Simulation summary

Formula	Space group	Case	Functional	Result
Y3Ag2Si4(010)	C2/m, No. 12	film 8.4 angstroms in thickness	PBEsol	density of states within about 0.2 eV of the Fermi level 0.431 states/eV per atom
CaAg3In	I4mm	-	PBEsol	density of states within about 0.2 eV of the Fermi level 0.420 states/eV per atom; elastic constant C11 55.23 GPa; elastic constant C12 65.72 GPa; elastic constant C13 61.95 GPa; elastic constant C33 105.0 GPa; elastic constant C44 25.49 GPa